First-principles data

HSE06 run on GaTe, isolated sheet finished: calculated smallest valence-to-conduction band gap at the same k-point = 2.762 eV
GW (G₀W₀@PBE) run on HfS4Sn (#164), (0001) biaxial strain, ε = -0.8% finished: calculated smallest valence-to-conduction band gap at the same k-point = 2.473 eV
PBE+D3 run on CdMg2S5Zn2 (#160) finished: calculated smallest valence-to-conduction band gap at the same k-point = 1.826 eV
HSE06@PBE run on Mg3O5Zn2 (#12) finished: calculated smallest valence-to-conduction band gap at the same k-point = 4.569 eV
HSE06 run on Ge2SeTe (#26), (001) biaxial strain, ε = +2.4% finished: calculated smallest valence-to-conduction band gap at the same k-point = 1.124 eV
PBE0 run on SiGe (Ama2), +3% shear strain between [001] and [010] finished: calculated smallest valence-to-conduction band gap at the same k-point = 1.571 eV
PBE0@PBE run on Mo2S3Se (P3m1), +3% biaxial strain in the (0001) plane, other dimensions held finished: calculated smallest valence-to-conduction band gap at the same k-point = 2.252 eV
revPBE run on AlGa7N8 (#8), ε_[010] = -1.5%, uniaxial finished: calculated smallest valence-to-conduction band gap at the same k-point = 2.038 eV
PW91 run on InN4Sc3 (#123) finished: calculated smallest valence-to-conduction band gap at the same k-point = 0.347 eV
LDA run on Ge4SSeTe2 (#6), at a pressure of 1.5 GPa (remark: doubtful: the gap is so narrow that the bands may be crossed or inverted) finished: calculated smallest valence-to-conduction band gap at the same k-point = 0.448 eV
PBE0@PBE run on CO8Si3 (#5), (001) biaxial strain, ε = -1.5% finished: calculated smallest valence-to-conduction band gap at the same k-point = 8.740 eV
HSE06@PBE run on F4Te (#19), +3% shear deformation between [001] and [010] finished: calculated smallest valence-to-conduction band gap at the same k-point = 5.213 eV
HSE06@PBE run on wurtzite AlAs, (0001) biaxial strain, ε = +2% finished: calculated smallest valence-to-conduction band gap at the same k-point = 1.980 eV [experiment: unstrained AlAs (F-43m): smallest direct gap 3.02 eV]
HSE06@PBE run on HfS6SnZr (#156), (0001) biaxial strain, ε = +1% finished: calculated smallest valence-to-conduction band gap at the same k-point = 2.613 eV
HSE06@PBE run on Rb2Au2I3Cl3 (Fmm2), on the lattice of Cs2Au2I3Cl3 finished: calculated smallest valence-to-conduction band gap at the same k-point = 1.017 eV
HSEsol run on CdMgO6Sn2 (#146), at a pressure of 4 GPa finished: calculated smallest valence-to-conduction band gap at the same k-point = 3.295 eV